DFT results

| compound | space group | system | theory | result |
|---|---|---|---|---|
| TiPtS₄ (titanium platinum sulfide) | P2/m, No. 10 | - | PET-OMat-S+D3(BJ) (machine-learned potential) | formation energy -0.87 eV/atom |
| La₂ScO₂ (lanthanum scandium oxide) | I4/mmm, No. 139 | - | SevenNet-l3i5 (machine-learned potential) | formation energy -2.09 eV/atom |
| Mg2MnVO6 | P4/mmm | - | PBE | density of states within about 0.2 eV of the Fermi level 0.213 states/eV per atom; spin polarisation near the Fermi level -36.14 %; largest spin moment on one atom 2.674 μB |
| Fe4ZnB4Si | Cmmm | spins ferromagnetic | PW91 | calculated band gap 0.00 eV |